DFT results

Q: What does DFT-PBEsol give for C solute at the fcc Cu Σ5 (001) twist grain boundary (area per solute atom of 0.64 nm²) (remark: only its sign in r2SCAN was checked against measurements)?
A: The Rice-Wang change in the work of separation per solute atom (negative if embrittling) (solute at its most stable site on either fracture surface) is -0.23 eV.

Q: What does RPBE give for Ge at the Σ3 (111)[1-10] symmetric tilt grain boundary in bcc Mo (one solute atom per 0.69 nm²) (remark: only its sign in r2SCAN was checked against measurements)?
A: The Rice-Wang change in the work of separation per solute atom (negative if embrittling) (solute at its most stable site on either fracture surface) is -0.97 eV.